Simulation summary

Calculations on a (100) slab of HfGeO$_4$ [P4/nbm, #125] (d$_{slab}$ = 12.7 Å) with r²SCAN yield a VBM depth below vacuum of 7.85 eV.